First-principles data

the (100) LiFeP surface (P4/nmm, #129) (thickness t = 3.6 Å) was studied in rSCAN (remark: doubtful: it includes the strain energy of another functional's geometry), where its surface formation energy equals 1.69 J/m2.